## Al6Ag2NiIr in Amm2, #38
DFT (r2SCAN) results
theoretical density: 7.116 g/cm³
⟨d_NN⟩: 2.594 Å
cell parameter a: 4.555 Å
cell parameter along the b axis: 4.572 Å
unit-cell parameter c: 14.09 Å
mean distance between the iridium site and the 14 closest atoms: 2.858 Å

## ordered Si0.5Ge0.25Sn0.25 in P2/m, #10, +1.5% biaxial strain parallel to (010)
r2SCAN-L results
ΔE vs. the undeformed cell: 4.719 meV atom⁻¹
avg. in-plane stress (+ = tension): 2.012 GPa